Fe4Y3GdO12 in Pm, no. 6
functional: r2SCAN+U
computed minimum vertical gap between the valence and conduction bands: 2.68 eV

Ga2Ag9Sr (1 1 2) surface in I41/amd, no. 141
functional: r2SCAN
work function: 4.16 eV